DFT results

Ag2GaAlSe4 (I-4), shells: Ag 4d Se 4p by PBEsol-1/2 on Ag 4d and Se 4p → Eg (PBEsol-1/2 on Ag 4d, Se 4p) 2.21 eV